gaseous BMe2(OSiMe3), name: dimethyl(trimethylsiloxy)borane / G0W0@ωB97X-D3(BJ)//ωB97X-D3(BJ) / ionisation energy of occupied level 1, counted from the highest, degenerate levels grouped: 10.2 eV / ionisation energy of occupied level 2, counted from the highest, degenerate levels grouped: 10.8 eV / ionisation energy of occupied level 3, counted from the highest, degenerate levels grouped: 11.1 eV / ionisation energy of occupied level 4, counted from the highest, degenerate levels grouped: 12.8 eV / ionisation energy of occupied level 5, counted from the highest, degenerate levels grouped: 13.6 eV / ionisation energy of occupied level 6, counted from the highest, degenerate levels grouped: 14.0 eV